First-principles data

Calculations on ZrMnCoGe [F-43m] (-3% biaxial strain in the (001) plane) with r2SCAN yield an E$_{strain}$ of 29.98 meV per atom and a direction-averaged in-plane stress σ$_{ip}$ (positive for tension) of -12.16 GPa.